Within r2SCAN, BiGaWO₆ [P3̄1c, No. 163] is found to have an electron effective mass m* of 0.68 m_e.

Within r2SCAN, KGaSiO₄ [P31c, No. 159] is found to have an atomic volume of 14.8 A^3/atom.